SevenNet-l3i5 (machine-learned potential) predicts that SnReF6 (R-3, rhombohedral) has a ΔHf of -2.12 eV/atom.

DFT (PBEsol) gives K2AgYb3S6 (C2/m, monoclinic) a ΔHf of -1.43 eV/atom.

r2SCAN meta-GGA gives HfZrAg (P4/mmm, tetragonal) a ΔHf of -0.11 eV/atom.

DFT-LDA predicts that Fe2P-type Pt2Ge (P-62m, hexagonal) has a ΔHf of -0.37 eV/atom.

SevenNet-l3i5 (machine-learned potential) gives SiGeO4 (I-4) a ΔHf of -2.20 eV/atom.

PET-OMat-S (machine-learned potential) gives Cu4CdHgI8 (Amm2, orthorhombic) a ΔHf of -0.40 eV/atom.

RPA@r²SCAN gives PbHgSe2 (P3m1, trigonal) a ΔHf of -0.37 eV/atom.

AM05 gives Hg4ZnSeTe4 (I-4m2) a ΔHf of -0.23 eV/atom.

HSE06 hybrid DFT predicts that Ag2CuAl3 (P4/mmm, tetragonal) (remark: doubtful: it includes the strain energy of another functional's geometry) has a ΔHf of -0.04 eV/atom.

r2SCAN meta-GGA gives LuSc2InN4 (P2/m, monoclinic) a ΔHf of -1.59 eV/atom.

HSE06 hybrid DFT gives MnCu5P (P4/mmm) (remark: doubtful: it includes the strain energy of another functional's geometry) a ΔHf of 0.01 eV/atom.

DFT (PBEsol) predicts that ordered Ta0.2Nb0.8Ru (P2/m, monoclinic) has a ΔHf of -0.26 eV/atom.

HSE06 hybrid DFT gives CuGa2PS2 (I-4m2, tetragonal) a ΔHf of -0.65 eV/atom.

r²SCAN+D3(BJ)+SOC predicts that Mo2ReS3Se3 (Cm, monoclinic) (remark: doubtful: it includes the strain energy of another functional's geometry) has a ΔHf of -0.69 eV/atom.

mBEEF gives TaMo6 (Fmmm, orthorhombic) (remark: doubtful: it includes the strain energy of another functional's geometry) a ΔHf of -0.04 eV/atom.

RPA@PBEsol gives TiFeSi2 (Fm-3m, cubic) (remark: doubtful: it includes the strain energy of another functional's geometry) a ΔHf of -0.10 eV/atom.

N12 gives Ir2Ta (Pnma, orthorhombic) a ΔHf of -0.61 eV/atom.

r2SCAN meta-GGA predicts that PbSnTe2 (Pmm2, orthorhombic) has a ΔHf of -0.38 eV/atom.

HSE06 hybrid DFT predicts that GdAuAl4Ge2 (R-3m, rhombohedral) has a ΔHf of -0.49 eV/atom.

HSE06 hybrid DFT gives AuCu4Mg3Zn (Fmm2, orthorhombic) (remark: doubtful: it includes the strain energy of another functional's geometry) a ΔHf of -0.14 eV/atom.

DFT (PBEsol) predicts that Zr5Bi4 (P6_3/mcm, hexagonal) has a ΔHf of -0.41 eV/atom.

N12 predicts that InGa3As2Bi2 (Pmm2) has a ΔHf of -0.04 eV/atom.

optB88-vdW predicts that MoWRu2Ni4Si10 (C2) (remark: doubtful: it includes the strain energy of another functional's geometry) has a ΔHf of -0.17 eV/atom.

PET-OMat-S (machine-learned potential) gives Ba2Zn7Sn (P-4m2) a ΔHf of -0.24 eV/atom.

RPA@r²SCAN predicts that CoGe2 (I4/mcm) has a ΔHf of -0.03 eV/atom.

r²SCAN+SOC gives Ta3B2 (P4/mbm, tetragonal) a ΔHf of -0.74 eV/atom.

WC gives Mg2LiAlSe4 (I-42m, tetragonal) (remark: doubtful: it includes the strain energy of another functional's geometry) a ΔHf of -1.16 eV/atom.

r²SCAN+rVV10 predicts that MoTiSSe3 (Pm, monoclinic) has a ΔHf of -0.94 eV/atom.

PET-OMat-S (machine-learned potential) gives TaMo5W3 (Imm2, orthorhombic) a ΔHf of -0.06 eV/atom.

PET-OMat-S (machine-learned potential) predicts that Ca3Cu7MgZn (R-3m, rhombohedral) (ordered R-3m structure with 100% unlike-atom pairs) has a ΔHf of -0.14 eV/atom.

r2SCAN meta-GGA gives Sc2YAlN4 (P4mm) a ΔHf of -1.77 eV/atom.

MACE-MPA-0 (machine-learned potential) predicts that TiWCo4Ag2 (P-4m2) has a ΔHf of 0.26 eV/atom.